Simulation summary

GGA-PBEsol gives Pb4Zn2Ba3 in C2/m a density of electronic states g(E) within roughly 0.4 eV on either side of the Fermi level of 0.360 states/eV per atom.